## GaN, layered hexagonal, buckling suppressed by constraint, cation-site dopants Mg (4.17%) and Hf (4.17%), stress-free, Ga44Mg2Hf2N48 SQS supercell, one configuration
r2SCAN+rVV10 results
mean Bader net atomic charge on gallium: 1.70 e
mean Bader net atomic charge on magnesium: 1.71 e
mean Bader net atomic charge on hafnium: 2.38 e
mean Bader net atomic charge on nitrogen: -1.73 e

## wurtzite AlN with Ga on 66.7% of the cation sites, stress-free, one quasi-random Ga32Al16N48 cell
r2SCAN+rVV10 results
mean Bader net atomic charge on gallium: 1.66 e
mean Bader net atomic charge on aluminum: 2.50 e
mean Bader net atomic charge on nitrogen: -1.94 e

## h-BN-like GaN with 16.7% Sc substitution on the cation sublattice, layers constrained to be planar, epitaxial constraint: wurtzite-phase (0001), biaxial strain +1%, single quasirandom configuration, Ga40Sc8N48
r2SCAN+rVV10 results
mean Bader net atomic charge on gallium: 1.69 e
mean Bader net atomic charge on scandium: 1.89 e
mean Bader net atomic charge on nitrogen: -1.73 e

## wz-GaN with a cation-site Sb concentration of 4.17%, stress-free, Ga46Sb2N48 SQS supercell, one configuration
r2SCAN+rVV10 results
mean Bader net atomic charge on gallium: 1.66 e
mean Bader net atomic charge on antimony: 1.54 e
mean Bader net atomic charge on nitrogen: -1.66 e

## Ga-doped Pbcn HfO2 (18.8 cat.% Ga) with compensating O vacancies on 4.69% of O sites, stress-free, Hf26Ga6O61 SQS supercell, one configuration
r2SCAN+rVV10 results
mean Bader net atomic charge on gallium: 1.99 e
mean Bader net atomic charge on hafnium: 2.73 e
mean Bader net atomic charge on oxygen: -1.36 e

## wz-GaN with a cation-site Lu concentration of 16.7%, (0001) layer biaxially strained by -3%, one Ga40Lu8N48 quasirandom cell, no configurational averaging
r2SCAN+rVV10 results
mean Bader net atomic charge on gallium: 1.65 e
mean Bader net atomic charge on lutetium: 1.93 e
mean Bader net atomic charge on nitrogen: -1.70 e

## a random wurtzite Ga0.75In0.25N alloy
r2SCAN meta-GGA results
average Bader atomic charge of Ga: 1.66 e
average Bader atomic charge of In: 1.57 e
average Bader atomic charge of N: -1.64 e

## zinc blende GaN doped with 33.3% Er on the cation sites, stress-free, Ga32Er16N48 SQS supercell, one configuration
r2SCAN+rVV10 results
mean Bader net atomic charge on gallium: 1.60 e
mean Bader net atomic charge on erbium: 1.89 e
mean Bader net atomic charge on nitrogen: -1.70 e

## Ga-doped monoclinic Hf0.5Zr0.5O2 (P21/c) with Ga on 6.25% of cation sites and charge-compensating vacancies on 1.56% of O sites, stress-free, Hf15Zr15Ga2O63 SQS supercell, one configuration
r2SCAN+rVV10 results
mean Bader net atomic charge on gallium: 2.00 e
mean Bader net atomic charge on hafnium: 2.72 e
mean Bader net atomic charge on zirconium: 2.68 e
mean Bader net atomic charge on oxygen: -1.35 e

## polar orthorhombic (Pca21) Hf0.5Zr0.5O2 with Ga on 12.5% of the cation sites and compensating vacancies on 3.12% of the O sites, (001) layer biaxially strained by -2%, one Hf14Zr14Ga4O62 quasirandom cell, no configurational averaging
r2SCAN+rVV10 results
mean Bader net atomic charge on gallium: 2.01 e
mean Bader net atomic charge on hafnium: 2.72 e
mean Bader net atomic charge on zirconium: 2.68 e
mean Bader net atomic charge on oxygen: -1.35 e

## wurtzite GaN with 8.33% Mg and 4.17% Nb on the cation sublattice, stress-free, Ga42Mg4Nb2N48 SQS supercell, one configuration
r2SCAN+rVV10 results
mean Bader net atomic charge on gallium: 1.66 e
mean Bader net atomic charge on magnesium: 1.70 e
mean Bader net atomic charge on niobium: 2.37 e
mean Bader net atomic charge on nitrogen: -1.69 e

## amorphous gallium-zinc oxide with a cation ratio of Ga:Zn = 1:2
r2SCAN meta-GGA results
remark: a learned potential made the glass
mean q_Bader(Ga): 1.94 e
mean q_Bader(Zn): 1.31 e
mean q_Bader(O): -1.30 e

## wz-Ga0.75Sc0.25N with a cation-site B concentration of 4.17%, stress-free, Ga34Sc12B2N48 SQS supercell, one configuration
r2SCAN+rVV10 results
mean Bader net atomic charge on gallium: 1.64 e
mean Bader net atomic charge on scandium: 1.89 e
mean Bader net atomic charge on boron: 2.18 e
mean Bader net atomic charge on nitrogen: -1.73 e

## wz-GaN with a cation-site Sc concentration of 33.3%, (0001) layer biaxially strained by 0%, one Ga32Sc16N48 quasirandom cell, no configurational averaging
r2SCAN+rVV10 results
mean Bader net atomic charge on gallium: 1.64 e
mean Bader net atomic charge on scandium: 1.89 e
mean Bader net atomic charge on nitrogen: -1.73 e

## Ca/Si co-doped zinc-blende GaN (4.17% Ca and 4.17% Si, as fractions of cation sites), stress-free, Ga44Ca2Si2N48 SQS supercell, one configuration
r2SCAN+rVV10 results
mean Bader net atomic charge on gallium: 1.65 e
mean Bader net atomic charge on silicon: 3.13 e
mean Bader net atomic charge on calcium: 1.42 e
mean Bader net atomic charge on nitrogen: -1.70 e

## polar orthorhombic (Pca21) Hf0.5Zr0.5O2 with Ga on 6.25% of the cation sites and compensating vacancies on 1.56% of the O sites, (001) layer biaxially strained by +1%, one Hf15Zr15Ga2O63 quasirandom cell, no configurational averaging
r2SCAN+rVV10 results
mean Bader net atomic charge on gallium: 2.00 e
mean Bader net atomic charge on hafnium: 2.73 e
mean Bader net atomic charge on zirconium: 2.69 e
mean Bader net atomic charge on oxygen: -1.35 e

## wz-GaN with a cation-site Gd concentration of 16.7%, stress-free, Ga40Gd8N48 SQS supercell, one configuration
r2SCAN+rVV10 results
mean Bader net atomic charge on gallium: 1.64 e
mean Bader net atomic charge on gadolinium: 1.90 e
mean Bader net atomic charge on nitrogen: -1.68 e

## wz-Ga0.75Sc0.25N with a cation-site Lu concentration of 16.7%, stress-free, Ga28Sc12Lu8N48 SQS supercell, one configuration
r2SCAN+rVV10 results
mean Bader net atomic charge on gallium: 1.63 e
mean Bader net atomic charge on lutetium: 1.94 e
mean Bader net atomic charge on scandium: 1.89 e
mean Bader net atomic charge on nitrogen: -1.75 e

## Mg/Zr co-doped zinc-blende GaN (8.33% Mg and 8.33% Zr, as fractions of cation sites), stress-free, Ga40Mg4Zr4N48 SQS supercell, one configuration
r2SCAN+rVV10 results
mean Bader net atomic charge on gallium: 1.64 e
mean Bader net atomic charge on zirconium: 2.28 e
mean Bader net atomic charge on magnesium: 1.69 e
mean Bader net atomic charge on nitrogen: -1.70 e

## wurtzite GaN doped with Ge (18.8% of cation sites), charge-compensated by cation vacancies (6.25% of cation sites), stress-free, Ga36Ge9N48 SQS supercell, one configuration
r2SCAN+rVV10 results
mean Bader net atomic charge on gallium: 1.68 e
mean Bader net atomic charge on germanium: 2.08 e
mean Bader net atomic charge on nitrogen: -1.65 e

## wz-GaN with a cation-site Y concentration of 16.7%, (0001) layer biaxially strained by +3%, one Ga40Y8N48 quasirandom cell, no configurational averaging
r2SCAN+rVV10 results
mean Bader net atomic charge on gallium: 1.63 e
mean Bader net atomic charge on yttrium: 2.02 e
mean Bader net atomic charge on nitrogen: -1.69 e

## zinc blende Ga0.75Sc0.25N with Gd on 4.17% of the cation sites, stress-free, one quasi-random Ga34Sc12Gd2N48 cell
r2SCAN+rVV10 results
mean Bader net atomic charge on gallium: 1.62 e
mean Bader net atomic charge on scandium: 1.88 e
mean Bader net atomic charge on gadolinium: 1.87 e
mean Bader net atomic charge on nitrogen: -1.70 e

## zinc blende GaN doped with 16.7% Dy on the cation sites, stress-free, Ga40Dy8N48 SQS supercell, one configuration
r2SCAN+rVV10 results
mean Bader net atomic charge on gallium: 1.63 e
mean Bader net atomic charge on dysprosium: 1.88 e
mean Bader net atomic charge on nitrogen: -1.67 e

## wz-GaN with a cation-site Gd concentration of 16.7%, (0001) layer biaxially strained by 0%, one Ga40Gd8N48 quasirandom cell, no configurational averaging
r2SCAN+rVV10 results
mean Bader net atomic charge on gallium: 1.64 e
mean Bader net atomic charge on gadolinium: 1.90 e
mean Bader net atomic charge on nitrogen: -1.68 e

## wurtzite Ga0.75Sc0.25N with Al on 16.7% of the cation sites, stress-free, one quasi-random Ga28Sc12Al8N48 cell
r2SCAN+rVV10 results
mean Bader net atomic charge on gallium: 1.65 e
mean Bader net atomic charge on aluminum: 2.49 e
mean Bader net atomic charge on scandium: 1.89 e
mean Bader net atomic charge on nitrogen: -1.85 e

## wz-GaN with a cation-site Y concentration of 33.3%, (0001) layer biaxially strained by +2%, one Ga32Y16N48 quasirandom cell, no configurational averaging
r2SCAN+rVV10 results
mean Bader net atomic charge on gallium: 1.60 e
mean Bader net atomic charge on yttrium: 1.99 e
mean Bader net atomic charge on nitrogen: -1.73 e

## wz-GaN with a cation-site Gd concentration of 8.33%, (0001) layer biaxially strained by +3%, one Ga44Gd4N48 quasirandom cell, no configurational averaging
r2SCAN+rVV10 results
mean Bader net atomic charge on gallium: 1.64 e
mean Bader net atomic charge on gadolinium: 1.93 e
mean Bader net atomic charge on nitrogen: -1.66 e

## wurtzite GaN with Ca on 25% of the cation sites and Ge on 25% of the cation sites, stress-free, one quasi-random Ga24Ca12Ge12N48 cell
r2SCAN+rVV10 results
mean Bader net atomic charge on gallium: 1.64 e
mean Bader net atomic charge on calcium: 1.46 e
mean Bader net atomic charge on germanium: 2.01 e
mean Bader net atomic charge on nitrogen: -1.68 e

## magnesium-doped cubic rocksalt GaN (12.5% of cation sites) with a compensating nitrogen deficiency of 4.17% of the N sites, stress-free, Ga42Mg6N46 SQS supercell, one configuration
r2SCAN+rVV10 results
mean Bader net atomic charge on gallium: 1.71 e
mean Bader net atomic charge on magnesium: 1.72 e
mean Bader net atomic charge on nitrogen: -1.79 e

## wz-Ga0.75Sc0.25N with a cation-site Gd concentration of 8.33%, stress-free, Ga32Sc12Gd4N48 SQS supercell, one configuration
r2SCAN+rVV10 results
mean Bader net atomic charge on gallium: 1.63 e
mean Bader net atomic charge on gadolinium: 1.88 e
mean Bader net atomic charge on scandium: 1.89 e
mean Bader net atomic charge on nitrogen: -1.72 e

## wurtzite GaN with Ca on 8.33% of the cation sites and Si on 8.33% of the cation sites, (0001) film at +2% biaxial strain, one quasi-random Ga40Ca4Si4N48 cell
r2SCAN+rVV10 results
mean Bader net atomic charge on gallium: 1.65 e
mean Bader net atomic charge on calcium: 1.45 e
mean Bader net atomic charge on silicon: 3.10 e
mean Bader net atomic charge on nitrogen: -1.75 e

## wurtzite GaN with 25% Zn and 25% Zr on the cation sublattice, stress-free, Ga24Zn12Zr12N48 SQS supercell, one configuration
r2SCAN+rVV10 results
mean Bader net atomic charge on gallium: 1.65 e
mean Bader net atomic charge on zinc: 1.10 e
mean Bader net atomic charge on zirconium: 2.30 e
mean Bader net atomic charge on nitrogen: -1.67 e